{"compound": "BiSbBr6", "space_group": "No. 5", "method": "r²SCAN+D3(BJ)", "remark": "doubtful: it includes the strain energy of another functional's geometry", "mixing enthalpy with respect to C2/m BiBr3 and C2/m SbBr3 [meV/atom]": 0.338}